Calculated properties

| Compound | Symmetry | Case | Method | Remark | Substitution energy E_sub [eV] |
|---|---|---|---|---|---|
| potassium scandium ruthenium oxide (K2ScRuO6) | Fm-3m, #225 | Sr-on-K substitution (Sr_K), 1 in every 8 substituted | mBEEF | doubtful: it includes the strain energy of another functional's geometry | -4.07 |